Simulation summary

Q: What does LAK on r²SCAN geometries give for a Ga atom (neighbours O at 1.82, 1.84, 1.87 and 1.90 Å; nearest metal Zn at 2.77 Å; 4.67 Å from the defect) at an O vacancy holding one H (charge 0; as H on metal; the missing O was bonded to 1 Ga and 2 Zn; nearest metals Zn at 1.6 Å, Ga at 1.9 Å, Zn at 1.9 Å, Zn at 3.1 Å and Zn at 3.5 Å) in a-Ga-Zn-O (cation ratio Ga:Zn = 1:5) (remark: a learned potential made the glass; it may ionize in a larger cell; this form is never the stable one in HSE06)?
A: The atomic s spin population ρs in the PAW sphere is 0.004 electrons, the p spin population ρp inside the atom's PAW sphere is 0.004 electrons and the nd↑ − nd↓ in the atom's PAW sphere is 0.001 electrons.

Task: estimate the LAK on r²SCAN geometries result for an O atom (neighbours Ga at 1.86 Å (which has 4 O), Ga at 1.89 Å (4 O), Ga at 2.00 Å (4 O); 2.62 Å from the defect) at an O vacancy (charge +1; the missing O was bonded to 2 Ga and 1 Zn; nearest metals Ga at 1.6 Å, Zn at 1.8 Å, Ga at 3.1 Å, Zn at 3.3 Å and Ga at 3.5 Å) in a-Ga-Zn-O (cation ratio Ga:Zn = 2:1) (remark: a learned potential made the glass; this form is never the stable one in HSE06).
Answer: atomic s spin population ρs in the PAW sphere 0.009 electrons and p spin population ρp inside the atom's PAW sphere 0.037 electrons

Q: What does DFT-r2SCAN give for an O atom (neighbours Ga at 1.82 Å (which has 2 O), Zn at 1.97 Å (4 O), In at 2.10 Å (5 O); 2.95 Å from the defect) at an O vacancy holding one H (charge 0; as H on metal; the missing O was bonded to 1 In, 1 Ga and 1 Zn; nearest metals Ga at 2.1 Å, Zn at 2.2 Å, In at 2.5 Å, Zn at 3.0 Å and Zn at 3.5 Å) in a-In–Ga–Zn–O with cation ratio In:Ga:Zn = 4:2:3 (remark: a learned potential made the glass; it may ionize in a larger cell; this form is never the stable one in HSE06)?
A: The atomic s spin population ρs in the PAW sphere is 0.007 electrons and the p spin population ρp inside the atom's PAW sphere is 0.067 electrons.

Q: What does LAK on r²SCAN geometries give for an H atom (neighbours In at 1.77 Å (which has 3 O), Ga at 1.94 Å (4 O); nearest O at 2.30 and 2.65 Å) at an O vacancy with one H 2.5 Å away (charge 0; as H on metal; the missing O was bonded to 3 In; the metals nearest to the vacant site are In at 2.1 Å, In at 2.1 Å, In at 2.2 Å, Zn at 2.9 Å and Ga at 3.5 Å) in amorphous InGaZnO4 (cooled at 3 K/ps) (remark: a learned potential made the glass; it may ionize in a larger cell; this form is never the stable one in HSE06)?
A: The atomic s spin population ρs in the PAW sphere is 0.027 electrons.

Q: What does LAK on r²SCAN geometries give for a Ga atom (neighbours O at 1.81, 1.84, 1.86 and 1.87 Å; nearest metal Ga at 2.93 Å; 7.22 Å from the defect) at an O vacancy holding one H (charge 0; as H on metal; the missing O was bonded to 4 Ga; nearest metals Ga at 1.7 Å, Ga at 2.0 Å, Ga at 2.1 Å, Ga at 2.1 Å and Ga at 3.3 Å) in a-In-Ga-O (cation ratio In:Ga = 1:2) (remark: a learned potential made the glass; this form is never the stable one in HSE06)?
A: The atomic s spin population ρs in the PAW sphere is 0.003 electrons, the p spin population ρp inside the atom's PAW sphere is 0.003 electrons and the nd↑ − nd↓ in the atom's PAW sphere is 0.001 electrons.

Q: What does LAK on r²SCAN geometries give for an O atom (neighbours Zn at 2.04 Å (which has 4 O), Zn at 2.10 Å (4 O), In at 2.15 Å (5 O), In at 2.16 Å (5 O); 3.14 Å from the defect) at an O vacancy with one H 2.0 Å away (charge 0; as H on metal; the missing O was bonded to 2 In and 2 Zn; the metals nearest to the vacant site are In at 2.1 Å, In at 2.2 Å, Zn at 2.2 Å, Zn at 2.4 Å and Zn at 3.4 Å) in a-In–Ga–Zn–O with cation ratio In:Ga:Zn = 2:1:1 (remark: a learned potential made the glass; it may ionize in a larger cell; this form is never the stable one in HSE06)?
A: The atomic s spin population ρs in the PAW sphere is 0.006 electrons and the p spin population ρp inside the atom's PAW sphere is 0.042 electrons.

Task: estimate the DFT-r2SCAN result for an O atom (neighbours Ga at 1.90 Å (which has 4 O), Zn at 2.04 Å (4 O), Ga at 2.08 Å (5 O), Zn at 2.09 Å (3 O); 2.98 Å from the defect) at an O vacancy holding one H (charge 0; as H on metal; the missing O was bonded to 4 Zn; nearest metals Zn at 1.5 Å, Zn at 1.6 Å, Zn at 1.8 Å, Zn at 2.4 Å and Zn at 3.5 Å) in a-Ga-Zn-O (cation ratio Ga:Zn = 1:2) (remark: a learned potential made the glass; this form is never the stable one in HSE06).
Answer: atomic s spin population ρs in the PAW sphere 0.006 electrons and p spin population ρp inside the atom's PAW sphere 0.046 electrons

Q: What does DFT-r2SCAN give for a Zn atom (neighbours O at 1.91, 2.00 and 2.12 Å; H at 1.73 Å; nearest metal Ga at 3.24 Å; 1.73 Å from the defect) at an O vacancy holding one H (charge 0; as H on metal; the missing O was bonded to 2 Ga and 1 Zn; nearest metals Ga at 1.6 Å, Ga at 1.9 Å, Zn at 2.3 Å, Ga at 3.0 Å and Ga at 3.3 Å) in a-Ga-Zn-O (cation ratio Ga:Zn = 5:1) (remark: a learned potential made the glass; this form is never the stable one in HSE06)?
A: The atomic s spin population ρs in the PAW sphere is 0.026 electrons, the p spin population ρp inside the atom's PAW sphere is 0.030 electrons and the nd↑ − nd↓ in the atom's PAW sphere is 0.014 electrons.